Calculated properties

compound; method; remark; rate per path of hopping along the step's foot (25 °C) [s⁻¹]; rate per path of hopping along the step's foot (100 °C) [s⁻¹]; rate per path of hopping along the step's foot (250 °C) [s⁻¹]; rate per path of hopping along the step's foot (400 °C) [s⁻¹]
single Ru adatom at an A step (with a square microfacet), with Ge in every third site of its edge, of Ru(0001); transition-state theory on r²SCAN+rVV10 with PBEsol's prefactor; "this method missed its lab check on barriers; functionals disagree on its spin; the slab's magnetism may be an artefact; the added element's arrangement is assumed"; 3.2e-10; 9.1e-06; 1.1; 710
a single Ni adatom at a close-packed step of Mo(110); transition-state theory on PBEsol with r²SCAN+rVV10's prefactor; the same calculation in r2SCAN+rVV10 missed its lab check on barriers; 8200; 450000; 4.4e+07; 5.5e+08
Cu/Cu(111), single adatom at a B-type step with alternating Cu and Ni edge atoms; transition-state theory on r²SCAN+rVV10; "this method missed its lab check on barriers; the added element's arrangement is assumed"; 150000; 4.2e+06; 1.9e+08; 1.5e+09
lone Cu adatom at a step of Rh(100) whose edge runs along a close-packed row; transition-state theory on r²SCAN+rVV10 with PBEsol's prefactor; "this method missed its lab check on barriers; the program warned about an electronic state; the slab's magnetism may be an artefact"; 6200; 380000; 4.2e+07; 5.6e+08
one adsorbed Ir atom at an A-type step (square microfacet) of Ir(111) with an alternating Ir–Si step edge; transition-state theory on PBEsol with r²SCAN+rVV10's prefactor; "the same calculation in r2SCAN+rVV10 missed its lab check on barriers; the added element's arrangement is assumed"; 1.6e-10; 4.7e-06; 0.61; 410
one Au adatom at the A step of Co(0001), the step with a square microfacet; transition-state theory on RPBE; the same calculation in r2SCAN+rVV10 missed its lab check on barriers; 2.1e+08; 1.3e+09; 1e+10; 3.2e+10